- the aqueous cleavage of the Si-O bond of SiF3-OSi(OH)3 (a cluster model of SiO2) by HF, 2 further explicit waters, etchant at 1 mol/L, associative path: ωB97M-V/SMD//B3LYP-D4 (remark: this method missed its lab check) ΔG(separated reactants → product complex) at 25 °C 14.9 kJ/mol
- Na at an Zr site in a-Zr41Si11N48, avg. over sites: r2SCAN (remark: not checked against measurements; a learned potential made the glass; other atoms move most in some hops; some hops don't start from their lowest state; sites were chosen for an easy hop of the host's atom) Em into a neighbouring V_Zr 0.42 eV